DFT results

- 3R-CuAlO2, substitutional titanium impurity at the aluminum site, substitution level 1/16: N12 (remark: doubtful: it includes the strain energy of another functional's geometry) substitution energy 1.39 eV
- Ag3AuSe2 (I4132), Bi substituting for Se, 1 in 8: WC (remark: doubtful: it includes the strain energy of another functional's geometry) substitution energy 0.92 eV